Computed values

Q: What does r2SCAN+rVV10 give for PbSnGeBr6 in P312, trigonal?
A: The formation energy is -1.0 eV per atom.

Q: What does DFT-LDA give for Cu2Pt3W in P4/mmm, tetragonal (remark: doubtful: it includes the strain energy of another functional's geometry)?
A: The formation energy is -0.2 eV per atom.

Q: What does SevenNet-l3i5 (machine-learned potential) give for AuAg4Pd5Mg2 in Cm, monoclinic?
A: The formation energy is -0.3 eV per atom.

Task: estimate the DFT (PBEsol) result for GaAuTi4C2 in P-6m2, hexagonal.
Answer: formation energy -0.8 eV per atom

Q: What does MACE-MPA-0 (machine-learned potential) give for HfNbCSn in P-3m1, trigonal?
A: The formation energy is -0.7 eV per atom.

Task: estimate the AM05 result for PdSc2 in Fd-3m, cubic (remark: doubtful: it includes the strain energy of another functional's geometry).
Answer: formation energy -0.6 eV per atom

Task: estimate the r2SCAN+D3(BJ)-ATM result for Au4PdSc in C2/m, monoclinic.
Answer: formation energy -0.5 eV per atom

Task: estimate the HSE06 hybrid DFT result for AlGa2P2Sb in Imm2, orthorhombic.
Answer: formation energy -0.4 eV per atom

Task: estimate the HSE06 hybrid DFT result for TaLaN2O in Pmc21, orthorhombic.
Answer: formation energy -2.1 eV per atom

Task: estimate the DFT (PBEsol) result for GaInNAs in Pmc21, orthorhombic.
Answer: formation energy -0.2 eV per atom

Q: What does SevenNet-l3i5 (machine-learned potential) give for Ga3AuSc4 in P4/mmm, tetragonal?
A: The formation energy is -0.7 eV per atom.

Q: What does r2SCAN+rVV10 give for CdAg4Ge2S7 in Cc, monoclinic?
A: The formation energy is -0.4 eV per atom.

Q: What does HSE06 hybrid DFT give for Al3Cu2Ta3 in P3m1, trigonal (remark: doubtful: it includes the strain energy of another functional's geometry)?
A: The formation energy is 0.0 eV per atom.

Task: estimate the SevenNet-l3i5 (machine-learned potential) result for LuBiO4 in P2/c (remark: doubtful).
Answer: formation energy -2.0 eV per atom

Task: estimate the r2SCAN meta-GGA result for FeNbScGe2 in C2/m, monoclinic.
Answer: formation energy -0.4 eV per atom

Q: What does DFT (PBEsol) give for PtPd2Te3Se3 in P3m1?
A: The formation energy is -0.4 eV per atom.

Task: estimate the r2SCAN meta-GGA result for BiAsSe in Pnma, orthorhombic.
Answer: formation energy -0.2 eV per atom

Task: estimate the r2SCAN meta-GGA result for Ga3CoTi2 in P63/mmc, hexagonal.
Answer: formation energy -0.5 eV per atom

Q: What does r2SCAN+rVV10 give for InAgZr2 in P4/mmm, tetragonal?
A: The formation energy is -0.2 eV per atom.

Q: What does r2SCAN meta-GGA give for NiRhLa2B2N2 in P-4m2, tetragonal?
A: The formation energy is -1.2 eV per atom.

Q: What does r2SCAN meta-GGA give for ThCr2Si2-type Fe2HoSi2 (remark: doubtful: it relaxed to a cell whose proportions differ from the given one's by over 8%)?
A: The formation energy is -0.6 eV per atom.

Task: estimate the DFT (PBEsol) result for Ru2Mo3Nb4 in P-3m1, trigonal.
Answer: formation energy -0.1 eV per atom

Task: estimate the r2SCAN meta-GGA result for AgLiBi2Ba2S2Se4 in Amm2, orthorhombic.
Answer: formation energy -1.2 eV per atom

Q: What does BEEF-vdW give for Sn3NbS8 in C2/m, monoclinic (remark: doubtful: it includes the strain energy of another functional's geometry)?
A: The formation energy is -0.5 eV per atom.

Task: estimate the DFT (PBEsol) result for Ti2InGa in P4/mmm.
Answer: formation energy -0.4 eV per atom

Task: estimate the HSE06 hybrid DFT result for Cs2GeBr6 in Fm-3m.
Answer: formation energy -1.3 eV per atom

Task: estimate the r2SCAN meta-GGA result for Sc2S in P4/nmm.
Answer: formation energy -1.4 eV per atom

Q: What does SOGGA give for SrTcO3 in C2/m (remark: doubtful: it includes the strain energy of another functional's geometry)?
A: The formation energy is -2.1 eV per atom.

Task: estimate the DFT (PBEsol) result for Al2InBAs4 in R3m, rhombohedral.
Answer: formation energy -0.1 eV per atom

Task: estimate the DFT (PBEsol) result for MnK2I6 in Fm-3m, cubic.
Answer: formation energy -1.0 eV per atom

Q: What does PET-MAD-S 1.6 (machine-learned potential) give for Mg2NH in Fd-3m?
A: The formation energy is -0.6 eV per atom.

Q: What does r2SCAN meta-GGA give for Zr4AsSeS4 in Cm?
A: The formation energy is -1.7 eV per atom.